Computed values

bond scission of adsorbed SiH₂OH that gives SiH₂* and OH* on the Si-terminated (110) surface of Mo₃Si
functional: rev-vdW-DF2
O-Si separation at the saddle point for the dissociating bond: 2.49 Å
ν_imag of the transition state (magnitude, slab frozen): 74 cm⁻¹
net Bader charge on the adsorbate in the activated complex: -0.87 e
ZPE(TS) − ZPE(reactant state): -0.01 eV